Calculated properties

formula	space group	case	method	remark	result
wurtzite AlN	P63mc	La on Al's site, neutral, 1e20 defects/cm³	PBEsol (partly with r2SCAN force constants) + T-matrix and Boltzmann transport	the same calculation in r2SCAN missed its lab check; from a small supercell, whose images affect the defect strongly	average rate of phonon scattering by defects at 2 THz from bond-stiffness changes alone 2.5 ns⁻¹; average rate of phonon scattering by defects at 3 THz from bond-stiffness changes alone 23 ns⁻¹; average rate of phonon scattering by defects at 4 THz from bond-stiffness changes alone 200 ns⁻¹; average rate of phonon scattering by defects at 6 THz from bond-stiffness changes alone 140 ns⁻¹; average rate of phonon scattering by defects at 8 THz from bond-stiffness changes alone 110 ns⁻¹; average rate of phonon scattering by defects at 12 THz from bond-stiffness changes alone 38 ns⁻¹
interstitial Ru solute atom in hydrogenated amorphous silicon carbonitride SiCN:H (21% H)	-	E<sub>F</sub> at midgap	DD-PBE0 on r2SCAN geometries	not checked against measurements; the glass is a bond-switching model; the guest binds to a flaw of the glass in some cells	most stable charge state 0.00 e
SiO<sub>2</sub> (amorphous, Si-CH<sub>3</sub> coverage 4.1 nm⁻²)	-	C atom (in C4H8O; bonded to 3 H and C) of reacted butanal (turned into C5H11O (with CH3 from the slab, on Si)), adsorbed at an areal density of 0.69/nm²	HSE06 ΔSCF on r2SCAN+rVV10 geometries	not checked against measurements; one small patch, and a learned potential made the glass; other products may be lower	core-level C 1s binding-energy shift (relative to C bonded to 3 H and C in gaseous butanal) -1.05 eV
[Ru(NH<sub>3</sub>)<sub>5</sub>(OH)]+ in water	-	singlet state, octahedral geometry	ωB97M-V/SMD//B3LYP-D4 with no outer waters	-	IAO-derived charge on the ruthenium atom 0.73 e; mean IAO partial charge per coordinated ammonia molecule 0.20 e; net charge of the coordinated OH group in the intrinsic atomic orbital basis -0.75 e; intrinsic atomic orbital (IAO) charge of the most positive hydrogen 0.344 e
OH-terminated a-MoO<sub>3</sub> (4.1 OH/nm²) as a model for molybdenum native oxide	-	reaction Mo(NtBu)2(NMe2)2 → Mo(NtBu)2(NMe2)* + NMe2* (Mo(NtBu)2(NMe2)2 = bis(tert-butylimido)bis(dimethylamido)molybdenum), 1.46 nm² supercell	optB88-vdW//r2SCAN+rVV10	not checked against measurements; one patch of a glass that a learned potential made	final-state energy with products adsorbed, relative to reactants at infinite separation -2.04 eV
In3AlAs4	P-43m	Ru on Al's site, an ordered alloy	r2SCAN+rVV10	-	minimum Ru–As interatomic distance in charge state +1 2.37 angstrom; Ru off-site displacement, q = +1 0.01 angstrom; minimum Ru–As interatomic distance in charge state 0 2.38 angstrom; Ru off-site displacement, q = 0 0.10 angstrom
In-Ga-Zn oxide (amorphous, 3:1:2 metal atomic ratio)	-	O atom (bonded to 3 In and 1 Ga; to 2 In and 1 Ga without the defect; 3.51 Å from the defect) at an O vacancy (charge 0; the missing O was bonded to 1 In, 1 Ga and 2 Zn; nearest metals Ga at 1.7 Å, In at 1.9 Å, Zn at 2.4 Å, Zn at 2.9 Å and Zn at 2.9 Å)	LAK on r2SCAN geometries	such values missed their lab check; a learned potential made the glass; includes a lasting rearrangement of the glass	C_Q(¹⁷O) -2.35 MHz
H interstitial in amorphous In-Ga-Zn-O (In:Ga:Zn = 1:1:4)	-	156-atom cell, configuration 4, Fermi energy at the conduction band edge, ½H<sub>2</sub> reference	HISS	a learned potential made the glass; the activation energy is too high, to judge by measurements	formation plus migration energy for long-range diffusion, from the lowest-energy site, charge state +1 0.73 eV
a free-standing (011) film of 8 cation layers cut from polar orthorhombic (Pca21) ZrO2	-	polar axis c, with 4 H2O taken up on each face per 38 Å² cell	one-shot HSE06 on r2SCAN+rVV10 orbitals and geometries	not checked against measurements; includes the effect of the field from its faces' net charge	slab energy in excess of the bulk crystal and free H<sub>2</sub>O at 0 K, divided by the total area of both surfaces -0.210 J m⁻²; formation energy relative to monoclinic P21/c bulk and gas-phase H<sub>2</sub>O at 0 K 0.3 meV per cation
carbon	Fd-3m	intrinsic stacking fault on (111), at an electron carrier density n<sub>e</sub> of 10×10^20 cm^-3	LDA on r2SCAN geometries	not checked against measurements	fault energy per unit area 317 mJ/m²
Si–Cl bond cleavage in SiH<sub>3</sub>-Cl by HF<sub>2</sub>⁻ in aqueous solution	-	explicit solvation by 3 further H2O, 1 mol dm⁻³ etchant, by an associative mechanism	r2SCAN-D4/SMD//B3LYP-D4	this method missed its lab check	G(reactant complex) − G(separated reactants) at 25 °C 12.3 kJ/mol; Gibbs energy of the addition intermediate at 25 °C measured from the isolated reactants -18.9 kJ/mol; relative free energy of the product complex (PC) at 25 °C, with the sum of the isolated reactants set to zero -28.6 kJ/mol
O dangling bond (backed by one Hf) near the interface of amorphous HfO<sub>2</sub> on monolayer MoS<sub>2</sub>	-	2.0 Å into the amorphous HfO2 from interface 1, Fermi level at the VBM of monolayer MoS2, against H2 molecules	r2SCAN+rVV10	one site in one model; not checked against measurements	formation energy in charge state +1, referenced to the H-passivated site 2.45 eV; formation energy in charge state 0, referenced to the H-passivated site 2.72 eV; formation energy in charge state -1, referenced to the H-passivated site 3.30 eV
the reaction CHCNCH* → CHCNC* + H* on Al/Ir-terminated IrAl(110)	-	-	harmonic transition-state theory on r2SCAN+rVV10//rev-vdW-DF2	the same calculation in rev-vdW-DF2 missed its lab check on barriers	log10(k<sub>1</sub>/s⁻¹), forward step, T = 200 °C 1.3; log10(k<sub>1</sub>/s⁻¹), forward step, T = 300 °C 3.4; log10(k<sub>1</sub>/s⁻¹), forward step, T = 400 °C 4.9; log10(k<sub>rev</sub>/s⁻¹) at 300 °C, per site at unit coverages 1.6
gaseous CoCl2(NCMe)	-	NCMe: acetonitrile	ωB97M(2)//PBE0-D3(BJ)	-	BS-doublet energy relative to the quartet state 65.6 kJ/mol
fluorinated (-111) facet of m-HfO<sub>2</sub> carrying 18.3 F per square nanometre	-	reaction Hf* + 4 F* + NH3(g) → Hf vacancy + HfF4(NH3)(g) at a top Hf atom (originally bonded to already come out onto the surface, 6.3 Å from its site, and has 6 F), rebuilt surface structure, A<sub>cell</sub> = 1.31 nm²	RPBE//r2SCAN+rVV10	not checked against measurements; the surface has many rebuilt forms, and lower ones may exist; the surface is metastable, as it has a lower form	overall reaction energy per removed atom 0.31 eV
the gas-phase dissociative electron attachment e⁻ + Ir(thd) → Ir + thd⁻	-	thd: 2,2,6,6-tetramethyl-3,5-heptanedionato	r2SCAN-D4//ωB97X-D3(BJ)	not checked against measurements; includes a large, rough spin-orbit shift	0 K thermochemical limit for the reaction 0.72 eV